DFT results

formula & space group & case & theory & remark & result \\
\hline
gas-phase reaction of RhCl3 with H2 giving the oxidative-addition product RhH2Cl3 & - & - & transition-state theory with Eckart tunneling on ωB97M-V//ωB97X-D3(BJ) & this method missed its lab check on rates; a ground state's spin is unsure; one step's saddle wasn't found in DFT; a far lower saddle may exist; may be far slower at low pressure; another path may be far faster & log10 k at 100 °C (high-pressure limit, k in cm³ molecule⁻¹ s⁻¹) -13.8; log10 k at 200 °C (high-pressure limit, k in cm³ molecule⁻¹ s⁻¹) -13.3; log10 k at 300 °C (high-pressure limit, k in cm³ molecule⁻¹ s⁻¹) -13.0; log10 k at 400 °C (high-pressure limit, k in cm³ molecule⁻¹ s⁻¹) -12.8 \\
vacant Si site near the boundary between HfO$_2$ and a Si(001) substrate & - & 0.3 Å into the Si from interface 1, the upper (001) face of Si against HfO2, at a site bonded to 2 O + 2 Si & HSE06 & one site in one model; one charge is only metastable; includes a wider rearrangement of the stack; not converged with the cell's size; this method missed its lab check; includes rebonding & total mass-weighted displacement, 0/-1 15.5 amu^½ Å \\
antipolar orthorhombic (Pbca) Hf0.5Zr0.5O2 with S on 3.12% of the anion sites & - & stress-free, one quasi-random Hf16Zr16O62S2 cell & r²SCAN+rVV10 & - & V/N$_{cation}$ 33.87 Å³ \\
InAg$_2$Mg & Fm$\bar{3}$m, no. 225 & - & r2SCAN & not checked against measurements; the lattice has imaginary phonons at 295 K in one or more functionals & S$_F$,open/S$_F$,total 91 %; fraction of the total Fermi surface area in closed hole pockets 8 % \\
tetragonal polymorph of ZrO$_2$ (P42/nmc) with cerium replacing 6.25% of the host cations & - & on a (111) polar-phase template at 0% epitaxial strain, in its own energetically favored orientation, one Zr$_{30}$Ce$_2$O$_{64}$ quasirandom configuration & r2SCAN & the same calculation in r2SCAN+rVV10 missed its lab check & energy referenced to the polar Pca21 film 21.8 meV per formula unit \\
Hf$_{0.5}$Zr$_{0.5}$O$_2$:Lu (Pca2₁, 6.25% cation-site substitution, 1.56% of O sites vacant for charge balance) & - & (111) layer strained biaxially by -2%, random alloy modelled by a single Hf$_{15}$Zr$_{15}$Lu$_2$O$_{63}$ SQS, no domain walls, long axis as 1 and polarization direction as 3, fluorite taken as the nonpolar reference & r2SCAN & not checked against measurements & d$_{33}$,eff of a clamped film along the film normal -3.16 pm/V \\
*SiCl$_3$F → *SiCl$_3$ + *F on NbSi$_2$(10$\bar{1}$2) (Si-terminated) & - & - & RPBE//rev-vdW-DF2 & not checked against measurements & reaction energy relative to isolated adsorbed species, without coadsorbate interactions -0.03 eV \\
the gas-phase reaction H2O2 → H2 + O2 & - & - & ωB97M-V//PBE0-D3(BJ) & not checked against measurements & molar enthalpy of reaction at 298 K 130.4 kJ/mol \\